Crystal	Symmetry	System	Theory	Remark	Result
beta-Ga2O3	C2/m	interstitial Mn	r²SCAN	-	distance between Mn and its nearest neighbor O in the +4 charge state 1.83 Å; distance between Mn and its nearest neighbor O in the +2 charge state 1.88 Å; distance between Mn and its nearest neighbor O in the +1 charge state 1.90 Å
rock salt magnesia	-	Mn at the Mg position	HSE06	this charge state isn't settled	distance between Mn and its nearest neighbor O in the +2 charge state 1.93 Å; Mn dopant offset from the lattice site at q = +2 0.00 Å; distance between Mn and its nearest neighbor O in the +1 charge state 1.94 Å; Mn dopant offset from the lattice site at q = +1 0.00 Å
B-tantala	-	Mn at the Ta position	DD-RSH-CAM	-	distance between Mn and its nearest neighbor O in the -1 charge state 1.79 Å; Mn dopant offset from the lattice site at q = -1 0.16 Å; distance between Mn and its nearest neighbor O in the -2 charge state 1.83 Å; Mn dopant offset from the lattice site at q = -2 0.10 Å; distance between Mn and its nearest neighbor O in the -3 charge state 2.02 Å; Mn dopant offset from the lattice site at q = -3 0.06 Å
ZnInGaO4 (indium gallium zinc oxide)	R3m, #160	Mn at the In position	r²SCAN	this charge state isn't settled	distance between Mn and its nearest neighbor O in the +1 charge state 1.95 Å; Mn dopant offset from the lattice site at q = +1 0.01 Å; distance between Mn and its nearest neighbor O in the 0 charge state 1.99 Å; Mn dopant offset from the lattice site at q = 0 0.02 Å; distance between Mn and its nearest neighbor O in the -1 charge state 2.19 Å; Mn dopant offset from the lattice site at q = -1 0.03 Å
monoclinic zirconium dioxide	P21/c, #14	Mn at the Zr position	r²SCAN	-	distance between Mn and its nearest neighbor O in the +2 charge state 1.74 Å; Mn dopant offset from the lattice site at q = +2 0.31 Å; distance between Mn and its nearest neighbor O in the +1 charge state 1.85 Å; Mn dopant offset from the lattice site at q = +1 0.34 Å